Simulation summary

| formula | functional | remark | result |
|---|---|---|---|
| a single W adatom on Ru(0001) with Al in a quarter of its top layer | PBEsol | the added element's arrangement is assumed | adatom–Ru bond length (shortest) at the lowest-barrier diffusion transition state 2.22 Å; height above the topmost atom of the clean surface at the saddle point of the lowest-barrier hop 1.51 Å; q_Bader(TS), lowest-barrier hop 0.00 e; absolute Hirshfeld spin moment of the adatom at the saddle point of the easiest hop 0.00 μ_B |
| the gas-phase dissociation Si(vinyl) → Si + C2H3 | CCSD(T)//ωB97X-D3(BJ) | not checked against measurements | BDE at 0 K 3.41 eV |
| the gas-phase ligand exchange HfI4 + Al(CH3)2Cl → HfClI3 + Al(CH3)2I | CCSD(T)//ωB97X-D3(BJ) | not checked against measurements | ΔH of reaction at 298 K 0.9 kJ mol⁻¹ |
| the gas-phase ion-pair formation e⁻ + SiH2(PMe3) → SiH(PMe3)⁺ + H⁻ + e⁻ | PBE0-D3(BJ)//ωB97X-D3(BJ) | not checked against measurements | reaction threshold energy from thermochemistry at 0 K 8.84 eV |